[r2SCAN+rVV10//rev-vdW-DF2] N2H4* → 2 NH2* on Cp-precovered Rh(111) (1.3 Cp/nm²), periodic surface cell of 1.57 square nanometres (remark: not checked against measurements; the slab's lower magnetic state isn't used): reaction energy (each species adsorbed separately) = -1.54 eV